## clean (10-10) surface of AlN, F atom (bonded to Al of the surface; one of 2 alike) of reacted XeF2 (split into Xe (on Al) and 2 × F (on Al)), adsorbed at a surface density of 1.08 × 10¹⁴ per cm²
HSE06 ΔSCF on r2SCAN+rVV10 geometries results
remark: not checked against measurements; other products may be lower
F 1s core-electron binding energy shift (ΔCEBE) relative to F bound to Xe in an isolated XeF2 molecule: -2.15 eV

## bond-breaking step that turns adsorbed CH2CC into adsorbed CHCC plus hydrogen adatom on Si/Ti-terminated Ti5Si3(0001)
RPBE//rev-vdW-DF2 results
remark: the program warned about an electronic state
activation energy from the adsorbed reactant: 1.09 eV

## monoclinic HfO2, La-Nb pair (La_{Hf}–Nb_{Hf}), charge +2, spin 1, about C1 symmetry, nucleus: O with 3 Hf at 2.13 to 2.16 Å, 1 O at 2.36 Å and 1 La at 2.37 Å, 2.36 Å from the atom with the most spin
HSE06 results
remark: the sign means little, as η is near 1
nuclear quadrupole coupling constant of ¹⁷O: -0.63 MHz
asymmetry parameter η: 0.95

## polar orthorhombic (Pca21) HfO2 with La on 6.25% of the cation sites and compensating vacancies on 1.56% of the O sites, clamped to the polar phase's (001) plane at +2% biaxial strain, in its own lowest orientation, one quasi-random Hf30La2O63 cell
r2SCAN+rVV10 results
remark: not checked against measurements
relative energy with respect to the ferroelectric Pca2_1 film: -15.8 meV per formula unit

## anatase TiO2 (I41/amd) with F/(F+O) = 3.12% (1.8×10²¹ cm⁻³), regularly spaced neutral dopants, constrained to the pristine r2SCAN cell, no SO coupling
r²SCAN results
remark: the same calculation in HSE06 missed its lab check
height of the Fermi level above the valence band top: 3.124 eV
optical (conductivity) effective mass of electrons: 1.16 mₑ
unscreened Drude plasma energy: 1.47 eV

## an As dangling bond (backed by three Ga) with O in place of the As near the interface of HfO2 on GaAs(110), 1.1 Å into the GaAs from interface 2, the lower (110) face of GaAs against HfO2
HSE06 results
remark: one site in one model; the defect moves or rebonds away from this site
net spin magnetic moment in charge state -2: 0.00 μ_B
d(O–Ga), shortest bond of the O atom, q = -2: 1.934 angstrom
IAO atomic charge of O for the defect in charge state -2: -0.75 e

## Si dangling bond back-bonded to three Si atoms near the HfO2/Si(001) interface, 0.7 Å into the Si from interface 2, the lower (001) face of Si against HfO2, total charge -1, reaction: Si-H + H in a bond of the channel → bare Si + H2
r2SCAN + transition-state theory with a kT/h prefactor results
remark: one path at one site in one model; only one step of a longer route, starting from an intermediate; the same calculation in HSE06 missed its lab check
common logarithm of the forward rate coefficient in s⁻¹, with zero-point correction, at 125 °C: 2.0
common logarithm of the forward rate coefficient in s⁻¹, with zero-point correction, at 400 °C: 6.7

## a-InGaZnO (In:Ga:Zn = 2:3:1), In atom (bonded to 6 O at 2.07 to 2.40 Å), no defects, quench #4
LAK on r2SCAN geometries results
remark: such values missed their lab check, which had only other elements; a learned potential made the glass
¹¹⁵In NQCC (C_Q): 255 MHz

## bulk solid phase of ZnF2 (P42/mnm), etch reaction ZnF2(s) + 2 CH3CN(g) → ZnF2(CH3CN)2(g)
r2SCAN+rVV10 results
overall reaction energy, normalized per atom removed: 1.58 eV

## 5-layer WSe2 (stacking AbA/CaC/AbA/BaB/AbA), sites labeled bottom to top, uppercase for anions and lowercase for cations
rev-vdW-DF2 results
remark: not checked against measurements; sensitive to the choice of valence shells
interlayer binding energy Eb per interface: 22.79 meV/Å²

## reaction Si3H8* → SiH3SiH2* + SiH3* on Ni/Si-terminated NiSi(111) precovered with 1.9 dmap per nm², 1.54 nm² cell, dmap: 1-dimethylamino-2-propoxide
optB88-vdW//rev-vdW-DF2 results
remark: the same calculation in rev-vdW-DF2 missed its lab check on clean surfaces' barriers; the layer has a lower arrangement that the search missed; getting through the layer probably has a higher barrier; only an estimate, as no saddle converged
reverse barrier referenced to the products adsorbed separately: 1.94 eV
apparent activation barrier, referenced to the gas-phase reactant: -0.06 eV

## rearranged amorphous SiO2 with OH, one impact of a neutral 25 eV Ar atom, impacting along the normal, in-plane distances 1.06 Å from O (2.2 Å below the top) and 1.50 Å from Si (2.4 Å below the top), at 0 K, when the force on the projectile peaks
r²SCAN results
remark: not checked against measurements; one trajectory, not a mean; a learned potential made the glass
potential energy V (zero for the slab at rest with the projectile far away): 7.62 eV

## bare cubic TaN(100), distorted, C atom (bonded to 3 H and C) of intact adsorbed Pt(MeCp)Me3, coverage 0.65 per nm²
r2SCAN+rVV10 results
remark: the thin slab distorts; the surface is metastable, as it has a lower form; partly dissociated, with a bond stretched by over 18%
C-H bond distance: 1.09 angstrom
bond distance R(C–C): 1.49 angstrom
height relative to the topmost heavy atom of the surface before adsorption: 3.8 angstrom

## Ca(C6H5O2)(H2O)5⁺ (aq), pentagonal bipyramidal, singlet, ligand bound by 1 phenolic O and 1 phenolic OH, protonated at coordinated phenolic O; ligand, in any protonation state: catecholate
ωB97M-V/SMD//B3LYP-D4 with no outer waters results
Wiberg bond order between Ca and the ligand's phenolic O: 0.07
Wiberg bond order from Ca to the ligand's phenolic OH: 0.05
smallest Ca–O(water) Wiberg bond index (WBI): 0.05
highest Wiberg bond index (WBI) between Ca and a coordinated water molecule: 0.07

## the reaction CH3OH* → CH2OH* + H* on Al/Cu-terminated θ-CuAl2(101)
rev-vdW-DF2 results
remark: not checked against measurements
ΔrE for separately adsorbed species: 0.32 eV

## gas-phase dissociative electron attachment e⁻ + Se(OH)(OtBu) → Se(OtBu) + OH⁻
r2SCAN-D4//ωB97X-D3(BJ) results
remark: not checked against measurements
thermodynamic threshold (T = 0 K): 1.15 eV

## Al(CH3CH(CH2)CH3)3 adsorbed on Al-terminated RuAl(100) precovered with 22.3 Ru per nm², 1.61 nm² surface supercell
r2SCAN+rVV10//rev-vdW-DF2 results
remark: the same calculation in rev-vdW-DF2 missed its lab check on clean surfaces; a bond is so stretched that an adsorbate may be little more than its pieces; may include the slab's own magnetism; an adsorbed state may be short-lived; it may split as it lands; the search may have missed a lower arrangement of the layer
E_ads (negative if bound): -4.34 eV
adsorption energy difference from the bare surface (positive if weaker): -2.52 eV

## bixbyite In2O3 (No. 206), Ir-for-In substitution, In site, CN = 6 (O), d_avg = 2.18 Å, M = 1 μB (q = +1), 0 μB (q = 0)
DD-r2SCAN results
remark: such values missed their lab check
Franck–Condon shift dFC in charge state +1, from the geometry of charge state 0: 0.74 eV
Huang-Rhys parameter for charge state +1, from the relaxed geometry of charge state 0: 14
effective mode energy in charge state +1, one-dimensional +1/0 configuration coordinate: 50 meV
Franck–Condon shift dFC in charge state 0, from the geometry of charge state +1: 0.76 eV
Huang-Rhys parameter for charge state 0, from the relaxed geometry of charge state +1: 14
effective mode energy in charge state 0, one-dimensional +1/0 configuration coordinate: 48 meV

## homogeneous gas reaction NbCl5 + GeH3 → NbCl4 + GeH3Cl (abstraction route)
r2SCAN-D4//ωB97X-D3(BJ) results
remark: the same calculation in ωB97M-V missed its lab check on transition metals' reaction enthalpies
molar reaction enthalpy ΔrH at T = 298 K: -95.1 kJ mol⁻¹

## zinc-blende GaAs (F-43m), B on Ga's site next to a vacancy of Ga, charge 0, spin 3/2, about Cs symmetry, nucleus: As with 4 Ga at 2.45 to 2.47 Å, 8.35 Å from the atom with the most spin
DD-PBE0 on HSE06 geometries results
remark: the ground state is unsure; rough, as it's sensitive to the k-mesh
quadrupole coupling constant e²qQ/h of ⁷⁵As: 17.9 MHz

## Y on Ni's site in amorphous Ni50Zr50, mean over sites
RPBE on r2SCAN geometries results
remark: the same calculation in r2SCAN missed its lab check; a learned potential made the glass; only 1 site gave a value; sites were chosen for an easy hop of the host's atom
vacancy-mechanism activation energy referenced to Ni self-diffusion, ΔEm − Eb with Eb positive for attraction: -0.55 eV

## H at an N vacancy near the interface of hexagonal BN with monolayer WSe2, 1.9 Å into the h-BN from interface 1
r2SCAN+rVV10 results
remark: one site in one model; includes a wider rearrangement of the stack; its depth differs with its charge; not checked against measurements
passivation ΔE referenced to molecular H2, midgap Fermi level of single-layer WSe2, negative if exothermic: -0.77 eV

## alpha-BeO, P-for-O substitution, uncharged, spin magnetic moment 1 μB
PBEsol (partly with r2SCAN force constants) + T-matrix results
remark: not checked against measurements; leaves out scattering by the defect's spin or reorientation; the change in the bonds probably reaches beyond the atoms calculated; from a small supercell, whose images affect the defect strongly; rough, as an atom is too loosely held to be harmonic
minimum resonant phonon-scattering frequency, sharp or broad, from the phase shifts δ(ω): 0.89 THz

## V_Si near the interface of Hf0.5Zr0.5O2/SiO2 on Si(001), SiO2/Si(001) interface 1 at the upper face of the Si, 7.2 Å deep in Si, site with Si coordination number 4
HISS results
remark: one site in one model; a nearby site is lower; a lower state of another sort isn't counted; the same calculation in HSE06 missed its lab check
E(+1/0) − EV, with EV of Si: 0.56 eV

## zinc-blende ZnS (F-43m), N on S's site, charge -1, atom: S with 4 Zn at 2.32 to 2.42 Å, 3.7 Å from the defect
r²SCAN results
ground-state Bader charge of S: -0.95 e
defect-induced change in the Bader charge on sulfur: 0.00 e

## 3/4-ML F-covered GaN(0001) (ML = one F per top Ga) after uptake of 3.8 HF per nm², surface unit cell of 1.05 nm²
r2SCAN+rVV10 results
remark: a rebuilt layer, which a real surface needn't reach; from a provisional projection; the polar slab has an unscreened field
ICOHP(F-Ga), mean for added F bonded to 2 Ga: -3.90 eV
mean ICOBI per F–Ga bond, added F with 2 Ga neighbors: 0.37

## Pca2₁ Hf0.5Zr0.5O2 with 6.25% Lu on cation sites, compensated by vacancies on 1.56% of O sites, (111) epitaxial film, biaxial strain of +2%, alloy modelled by one Hf15Zr15Lu2O63 SQS, spatially uniform switching by oxygen transit through the metal planes, via Pbcm
r2SCAN+rVV10 results
V/N_cation at the transition state: 33.97 Å3
computed band gap (at the transition state): 3.86 eV

## the reaction Al(CH3)2Cl* → Al(CH3)Cl* + CH3* on Al-terminated Ni2Al3(10-11)
RPBE//rev-vdW-DF2 results
remark: this method puts whole depositions too far uphill
ΔrE for separately adsorbed species: -0.36 eV

## interstitial H atom in amorphous InGaSnZnO of composition In:Ga:Sn:Zn = 2:1:1:2, mean of the samples
HSE06 + transition-state theory with r2SCAN prefactors results
remark: a learned potential made the glass; the activation energy is too high, to judge by measurements on In-Ga-Zn oxides
base-10 logarithm of the defect diffusivity in cm²/s at 100 °C, Fermi energy at the conduction band edge, with trapping at charge -1: -18.6
base-10 logarithm of the defect diffusivity in cm²/s at 200 °C, Fermi energy at the conduction band edge, with trapping at charge -1: -14.9
base-10 logarithm of the defect diffusivity in cm²/s at 300 °C, Fermi energy at the conduction band edge, with trapping at charge -1: -12.5
base-10 logarithm of the defect diffusivity in cm²/s at 400 °C, Fermi energy at the conduction band edge, with trapping at charge -1: -10.8

## C-type O3Y2, Ru interstitial defect, at the energy minimum of the migration path
r²SCAN results
remark: the supercell may bias an open shell's anisotropy; not checked against measurements
algebraically smallest eigenvalue of Pij, the elastic dipole tensor, in the +1 charge state with EF at the valence-band edge (positive if the crystal expands): 1.8 eV
median eigenvalue of Pij for q = +1 and EF = Ev (positive = lattice expansion): 7.6 eV
largest principal elastic dipole component, q = +1, Fermi level referenced to and set at the VBM (positive sign for lattice dilation): 12.8 eV

## CH adsorbed on silicon-terminated RhSi(011) with the MnP structure (lattice axes b < a < c) and a precoverage of 12.6 Si per nm², 1.58 nm² surface supercell
rev-vdW-DF2 results
remark: this method missed its lab check on clean surfaces; the search may have missed a lower arrangement of the layer
E_form using CH4 gas and H2 gas as references: 0.12 eV
adsorption energy difference from the bare surface (positive if weaker): -1.85 eV

## interstitial hydrogen near the Al2O3/Ge(001) heterointerface, 3.9 Å into the Ge from interface 1, the upper (001) face of Ge against Al2O3, bonded to 2 Ge at charge +1, bonded to 1 Ge at charge -1, Fermi level at the VBM of Ge, against H2 molecules
r²SCAN results
remark: one site in one model; not checked against measurements
formation energy of the +1 charge state: 1.30 eV
formation energy of the 0 charge state: 1.46 eV
formation energy of the -1 charge state: 1.58 eV